Simulation summary

DFT-r2SCAN run on N on Si's site near the interface of pseudomorphic Si0.75Ge0.25 on Si(001), 0.3 Å into the Si0.75Ge0.25 from interface 1, at a site bonded to 1 Ge + 3 Si (remark: one site in one model; shallow levels aren't counted) finished: stable defect charge at E_F − E_V = 0, with E_V that of Si₀.₇₅Ge₀.₂₅ = 0.00 e, stable charge state at the CBM of Si₀.₇₅Ge₀.₂₅ = -1 e